Calculated properties

Within r2SCAN, Ta2Al3C4 (P63/mmc) (+2% biaxial strain in the (11-20) plane) is found to have a cell length a of 3.322 Å, a c lattice constant of 21.93 Å, a density ρ of 7.904 g/cm³, a mean nearest-neighbor separation of 2.058 Å, a minimum distance from Ta to its nearest neighbors of 2.212 Å and a longest center-to-vertex distance in the Ta coordination polyhedron of 2.516 Å. Within PBEsol, Ba1 Ca1 O6 Ti2 (Imm2) (-1% biaxial strain in the (001) plane) is found to have a cell length a of 5.504 Å, a unit-cell parameter b of 7.724 Å, a c lattice constant of 5.690 Å, a density ρ of 5.068 g/cm³, a mean nearest-neighbor separation of 2.012 Å and a minimum distance from O to its nearest neighbors of 1.857 Å.